Calculated properties

At the DFT-r2SCAN level, N on O's site in amorphous InGaZnO4 (charge +1, as N bonded to an O, with O bonded to Zn at 2.03 Å, Zn at 2.13 Å, In at 2.36 Å, and N bonded to Ga at 1.93 Å, Ga at 2.00 Å, In at 2.39 Å) (remark: a learned potential made the glass) shows an O–N bond distance of 1.517 Å, a highest harmonic wavenumber of the defect with the host atoms frozen of 777 cm^-1, a QTAIM charge of that O atom of -0.89 e and a QTAIM charge of that N atom of -0.89 e.
According to ωB97M-V//r2SCAN+rVV10, Mo(CO)6 adsorbed on amorphous TiO2 with 4.1 OH per nm² (1.46 nm² cell) (remark: not checked against measurements; one patch of a glass that a learned potential made) has an E_ads of the molecule (negative = bound) of -0.74 eV.
At the RPBE at r2SCAN's lattice level, a defect pair of S replacing N and interstitial N in wurtzite GaN [P6_3mc] (charge 0, Cs symmetry, local vibrational mode: the 3rd highest of 4, an asymmetric Ga-S-Ga stretch, in a phonon gap) (remark: its lab check passed, but had no case like this) shows a harmonic wavenumber of 510 cm^-1.
According to rev-vdW-DF2, the reaction CHCCHCCH* → CHCCHCC* + H* on Ru(0001) (remark: not checked against measurements) has a reaction energy at infinite separation of the adsorbed species of 0.07 eV.
At the DFT-r2SCAN level, a Ga atom (bonded to 4 O; 3.88 Å from the defect) at an O vacancy holding two H (charge 0; as two H on metals; the missing O was bonded to 2 In and 2 Zn; nearest metals Zn at 1.8 Å, In at 2.2 Å, In at 2.4 Å, Zn at 3.0 Å and Ga at 3.4 Å) in amorphous InGaZnO_x (In/Ga/Zn molar ratio 1/1/2) (remark: such values missed their lab check; a learned potential made the glass) shows a C_Q(⁷¹Ga) of 21.2 MHz and a ηQ of 0.35.
According to rev-vdW-DF2, N adsorbed on Al/Sc-terminated Al3Sc(111) (most favorable site, 1.1 N atoms nm⁻²) has a largest shift in a host atom's position of 0.27 Å and an elastic energy of the host crystal of 0.33 eV.
According to transition-state theory on PBEsol with r2SCAN+rVV10's prefactor, stepped Cu(100) with a single Cu adatom and a close-packed step having Mg at every second edge position (remark: the same calculation in r2SCAN+rVV10 missed its lab check on barriers; the adatom is metastable, as it's lower once it enters or rearranges the surface; the added element's arrangement is assumed; the prefactor is assumed, and may be tenfold off) has an exchange rate per path for step descent at 25 °C of 1.2e+09 s⁻¹, an exchange rate per path for step descent at 100 °C of 5.9e+09 s⁻¹, an exchange rate per path for step descent at 250 °C of 3.7e+10 s⁻¹ and an exchange rate per path for step descent at 400 °C of 1e+11 s⁻¹.
According to ωB97M-V//ωB97X-D3(BJ), the gas-phase dissociative ionization e⁻ + Sb(SiMe3) → Sb⁺ + SiMe3 + 2 e⁻ (remark: not checked against measurements; an atom's spin-orbit lowering may be too small) has an Eth (thermochemical, 0 K) of 10.98 eV.